DFT results

With r²SCAN, we obtain for Ag at the Σ11 (113)[1-10] STGB in bcc Mo (substituting for Mo 1.1 Å from the boundary plane, one solute atom per 0.99 nm²) (remark: this method missed its lab check) a segregation energy from a substitutional site in bulk Mo (negative if bound) of -0.56 eV.